Simulation summary

We ran HSE06 on a titanium substitutional on zirconium (8-fold site) in hexagonal zirconium manganese antimonide (Zr5MnSb3) (No. 193) (1 in 20) (remark: doubtful) and found that its total magnetization of the cell is 14.87 Bohr magnetons. When a neutral zinc monovacancy in monoclinic magnesium cadmium zinc oxide (Mg2CdZn2O5) (No. 5) (30-atom cell) is calculated with LDA, the total magnetization of the cell is 1.999 Bohr magnetons and the maximum spin magnetic moment on a single atom is 0.268 Bohr magnetons. When a manganese substitutional on iron in monoclinic MgFe2O4 (magnesium ferrite) (No. 10) (1 in 8) is calculated with revPBE0, the total magnetization of the cell is 1 Bohr magnetons and the maximum spin magnetic moment on a single atom is 3.997 Bohr magnetons. When Ta substituting for Zn in chalcopyrite ZnSnAs2 (I-42d) (1 in 8) is calculated with r²SCAN (remark: doubtful: the moment doesn't fit the electron count, so bands are partly filled on this k-mesh), the total magnetization of the cell is 1.667 Bohr magnetons and the maximum spin magnetic moment on a single atom is 0.752 Bohr magnetons. We ran SCAN+rVV10 on a manganese substitutional on chromium (site 1 of 4) in monoclinic potassium chromium sulfide (KCr3S5) (No. 12) (1 in 12) (remark: not the ground state) and found that its total magnetization of the cell is 37 Bohr magnetons and its maximum spin magnetic moment on a single atom is 3.865 Bohr magnetons. We ran r2SCAN+D3(BJ) on a nitrogen substitutional on oxygen (site 3 of 6) in monoclinic CsAuI4O12 (No. 5) (4.17% N) (remark: doubtful: it relaxed to a cell whose proportions differ from the given one's by over 8%) and found that its total magnetization of the cell is 1 Bohr magnetons and its maximum spin magnetic moment on a single atom is 0.714 Bohr magnetons. We ran PBEsol on a neutral chlorine monovacancy in a sheet of CuC4N2H4Cl2 (26-atom cell) and found that its total magnetization of the cell is 1 Bohr magnetons and its maximum spin magnetic moment on a single atom is 0.315 Bohr magnetons. When a neutral mercury monovacancy in monoclinic cadmium mercury oxide (Cd2HgO3) (No. 8) (30-atom cell) is calculated with TM (remark: doubtful: the moment doesn't fit the electron count, so bands are partly filled on this k-mesh), the total magnetization of the cell is 1.807 Bohr magnetons and the maximum spin magnetic moment on a single atom is 0.205 Bohr magnetons. When a neutral sulfur monovacancy (site 4 of 6) in a sheet of TiSnS3Se (36-atom cell) is calculated with LDA, the total magnetization of the cell is 1.991 Bohr magnetons and the maximum spin magnetic moment on a single atom is 0.580 Bohr magnetons. When a neutral bromine interstitial in hexagonal KAs4O6Br (No. 191) (36-atom cell) is calculated with mTASK, the total magnetization of the cell is 1 Bohr magnetons and the maximum spin magnetic moment on a single atom is 0.391 Bohr magnetons. We ran PBEsol on Nb substituting for Ge in Ni2GeO4 (Fd-3m) (1 in 4) and found that its total magnetization of the cell is 15 Bohr magnetons and its maximum spin magnetic moment on a single atom is 1.509 Bohr magnetons. When an indium substitutional on manganese in tetragonal Sr2MnS2F2 (No. 115) (1 in 4) is calculated with LDA (remark: doubtful: the moment doesn't fit the electron count, so bands are partly filled on this k-mesh), the total magnetization of the cell is 4.74 Bohr magnetons and the maximum spin magnetic moment on a single atom is 3.893 Bohr magnetons. We ran PBEsol on neutral niobium on the barium site in rhombohedral barium lanthanum niobium oxide (Ba2LaNbO6) (No. 148) (30-atom cell) (remark: doubtful: the moment doesn't fit the electron count, so bands are partly filled on this k-mesh) and found that its total magnetization of the cell is 0.758 Bohr magnetons and its maximum spin magnetic moment on a single atom is 0.349 Bohr magnetons. We ran PBEsol on a neutral gallium monovacancy (site 1 of 3) in monoclinic Ga3Al2N2P3 (No. 8) (30-atom cell) (remark: doubtful: the moment doesn't fit the electron count, so bands are partly filled on this k-mesh) and found that its total magnetization of the cell is 0.618 Bohr magnetons and its maximum spin magnetic moment on a single atom is 0.158 Bohr magnetons. When an arsenic substitutional on oxygen (site 1 of 4) in monoclinic barium zinc oxide (Ba2ZnO3) (No. 15) (1 in 12) is calculated with LDA+U (remark: doubtful: the moment doesn't fit the electron count, so bands are partly filled on this k-mesh), the total magnetization of the cell is 0.501 Bohr magnetons and the maximum spin magnetic moment on a single atom is 0.151 Bohr magnetons. We ran r2SCAN+rVV10 on Al substituting for Ge in MnGeN2 (Pna21) (1 in 8) (remark: doubtful) and found that its total magnetization of the cell is 0.007 Bohr magnetons and its maximum spin magnetic moment on a single atom is 3.974 Bohr magnetons. We ran PBEsol on a nitrogen substitutional on oxygen (site 4 of 4) in orthorhombic strontium lead hafnium oxide (SrPbHf2O6) (No. 38) (1 in 18) and found that its total magnetization of the cell is 1 Bohr magnetons and its maximum spin magnetic moment on a single atom is 0.575 Bohr magnetons. We ran PBEsol on a neutral yttrium monovacancy (next to 6 Sb) in cubic Y4Sb3Bi (No. 221) (32-atom cell) (remark: doubtful) and found that its total magnetization of the cell is 0.271 Bohr magnetons and its maximum spin magnetic moment on a single atom is 0.020 Bohr magnetons. We ran r²SCAN on a molybdenum substitutional on cadmium in tetragonal copper cadmium tin telluride (Cu2CdSnTe4) (No. 121) (1 in 4) (remark: doubtful: the moment doesn't fit the electron count, so bands are partly filled on this k-mesh) and found that its total magnetization of the cell is 1.618 Bohr magnetons and its maximum spin magnetic moment on a single atom is 1.117 Bohr magnetons. We ran mBJ on a gold substitutional on magnesium (site 2 of 2) in clinopyroxene magnesium metagermanate (25% Au) and found that its total magnetization of the cell is 1 Bohr magnetons and its maximum spin magnetic moment on a single atom is 0.590 Bohr magnetons. When a rhodium substitutional on copper in chalcopyrite copper gallium sulfide (1 in 8) is calculated with r²SCAN, the total magnetization of the cell is 2 Bohr magnetons and the maximum spin magnetic moment on a single atom is 1.159 Bohr magnetons. We ran PBEsol on a neutral antimony monovacancy (next to 1 Al and 3 Ga) in monoclinic Ga3AlP2Sb2 (No. 6) (32-atom cell) (remark: doubtful) and found that its total magnetization of the cell is 0.190 Bohr magnetons and its maximum spin magnetic moment on a single atom is 0.028 Bohr magnetons. When an indium substitutional on germanium (site 1 of 6) in rhombohedral ordered Ge0.75Si0.25 (No. 160) (1 in 24) is calculated with LDA (remark: doubtful), the total magnetization of the cell is 0.001 Bohr magnetons and the maximum spin magnetic moment on a single atom is 0.000 Bohr magnetons. We ran WC on Te substituting for I (site 1 of 3) in CsBe2I5 (C2) (1 in 20) and found that its total magnetization of the cell is 1 Bohr magnetons and its maximum spin magnetic moment on a single atom is 0.319 Bohr magnetons.